DFT results

* elementary step CHCHCHCHCH* + O* → CHCHCHCHC* + OH* on Ru(10-11): harmonic transition-state theory on rev-vdW-DF2 (remark: this method missed its lab check on barriers) log10 of the forward rate constant in s⁻¹ (200 °C, per site at unit coverages) 0.5, log10 of the forward rate constant in s⁻¹ (300 °C, per site at unit coverages) 2.7, log10 of the forward rate constant in s⁻¹ (400 °C, per site at unit coverages) 4.3, log10 of the backward rate constant in s⁻¹ (300 °C, per site at unit coverages) 1.9
* *CH3CHCH2 → *CH3CHCH + *H over Mo(110): harmonic transition-state theory on rev-vdW-DF2 (remark: this method missed its lab check on barriers) log10 of the forward rate constant in s⁻¹ (200 °C) 10.2, log10 of the forward rate constant in s⁻¹ (300 °C) 10.8, log10 of the forward rate constant in s⁻¹ (400 °C) 11.2, log10 of the backward rate constant in s⁻¹ (300 °C, per site at unit coverages) 5.0, log10 of the reaction probability per collision from the gas (300 °C) 0.0